Computed values

When the W/o-Hf0.5Zr0.5O2/W stack in short circuit ((001)-oriented Pca2_1 film, (110)-oriented metal) (8 cation planes thick, ordered alloy, bcc W strained to fit the film, abrupt single-domain model, polarization counted from cubic fluorite, with 1/2 O removed and 1/2 N added for each outermost cation at its top interface, polarized away from the top interface) is calculated with RPBE on r2SCAN+rVV10 geometries (remark: the same calculation in HSE06 missed its lab check), the Φ_n (P pointing away from the interface) is 1.49 eV, the electron barrier height for polarization directed toward the interface is 1.70 eV, the p-type SBH (polarization away from the interface) is 2.68 eV and the p-type SBH (polarization into the interface) is 2.48 eV.
When a P4mm BaTiO3(001) slab between two SrO-terminated SrRuO3(001) electrodes held at the same potential (TiO2-terminated film of 17 cation planes under -0.6% biaxial strain, cubic perovskite SrRuO3 electrodes coherently strained to the film, sharp interfaces, monodomain) is calculated with RPBE on r2SCAN+rVV10 geometries (remark: the same calculation in HSE06 missed its lab check; sensitive to spin; a band edge may be pinned at the Fermi level), the Φ_n (P pointing away from the interface) is 0.97 eV, the electron barrier height for polarization directed toward the interface is 0.15 eV, the p-type SBH (polarization away from the interface) is 0.93 eV and the p-type SBH (polarization into the interface) is 1.75 eV.
When a shorted capacitor of polar (Pca21) Hf0.5Zr0.5O2 (111) between Ru(0001) electrodes (6 cation planes thick, ordered alloy, hcp Ru strained to fit the film, abrupt single-domain model, polarization counted from cubic fluorite, with 1/2 O removed and 1/2 F added for each outermost cation at its top interface, polarized away from the top interface) is calculated with LDA on r2SCAN+rVV10 geometries (remark: the same calculation in HSE06 missed its lab check), the Φ_n (P pointing away from the interface) is 1.29 eV, the electron barrier height for polarization directed toward the interface is 1.70 eV, the p-type SBH (polarization away from the interface) is 2.66 eV and the p-type SBH (polarization into the interface) is 2.25 eV.